We ran DFT-HSE06 on NbMoW6 (Pmmn) (2 + 2 superlattice) and found that its ΔHf is -0.04 eV atom⁻¹. When ordered LiLuPdSi0.5Ge0.5 (P3m1) ((3,3) superlattice) is calculated with DFT-HSE06, the ΔHf is -0.82 eV atom⁻¹.